Calculated properties

compound & symmetry & functional & result \\
\hline
Li$_3$BiO$_3$ & R$\bar{3}$ & r²SCAN & calculated band gap 3.60 eV \\
Sr$_2$RuSi$_3$ & Fmmm & GGA-PBE & net magnetic moment 0.00 μB per atom \\